Computed values

We ran MACE-MPA-0 (machine-learned potential) on cubic CMn8N (#225) and found that its speed of sound (longitudinal, polycrystalline) is 6.197 km s⁻¹, its S-wave velocity of the polycrystalline material is 3.719 km s⁻¹ and its Debye temperature from elastic wave velocities is 557.1 K. Measurements on unstrained SiO2 (amorphous) find a static permittivity of 3.9 (298 K). When stishovite (SiO2) (P42/mnm) (+3% uniaxial strain along [110]) is calculated with PBEsol, the static εr is 12.4. We ran GLLB-SC on a free-standing 2D crystal of ClScTe (at the lattice parameters of GaTeCl) and found that its calculated bandgap energy is 3.56 eV. We ran PBEsol+D3(BJ) on trigonal Hg2IP (#156) and found that its DOS near EF (about ±0.2 eV) is 0.068 states/eV per atom. We ran PBEsol on trigonal ordered Cd0.5Zn0.5Se (#156) (remark: doubtful: the differences between the cells may be largely numerical noise or rounding) and found that its harmonic average of the effective mass of holes over crystal directions is 0.194 m0. We ran PBEsol on AuFeTe2 (Cm) (+4.5% uniaxial strain along [100], other dimensions held) and found that its DOS near EF (about ±0.4 eV) is 0.929 states/eV per atom, its highest spin moment of any atom is 2.894 μB, its energy difference ΔE with respect to the unstrained lattice is 10.66 meV atom⁻¹ and its uniaxial stress (tension positive) is 2.787 GPa. When rhombohedral AlAuOSe (#160) is calculated with optB88-vdW+U, the calculated bandgap energy is 0.00 eV. We ran LDA on Mn6NaZnN2 (P4/mmm) and found that its volumetric mass density is 6.998 g/cm³, its average distance from each atom to its closest neighbor is 2.022 angstrom, its a is 3.728 angstrom, its c-axis lattice parameter is 7.615 angstrom and its mean bond length between the Na site and its 12 nearest neighbours is 2.747 angstrom. We ran rigid-ion Morse (force field) on BaSrZr2O6 (Imm2) (+1.2% uniaxial strain along [001]) and found that its energy difference ΔE with respect to the unstrained lattice is 1.467 meV atom⁻¹ and its uniaxial stress (tension positive) is 2.704 GPa. When SnSiO4 (F-43m) is calculated with PBEsol (remark: doubtful), the harmonic average of the effective mass of holes over crystal directions is 2.507 m0. When rhombohedral AlNb2Zr3 (#155) is calculated with PBEsol, the volumetric mass density is 6.902 g/cm³, the average distance from each atom to its closest neighbor is 2.996 angstrom, the a is 5.214 angstrom, the c-axis lattice parameter is 14.91 angstrom and the mean bond length between the Nb site and its 12 nearest neighbours is 3.024 angstrom. We ran r2SCAN on monoclinic AlN6Sc5 (#12) (+1.5% uniaxial deformation along [100]) and found that its calculated bandgap energy is 0.53 eV.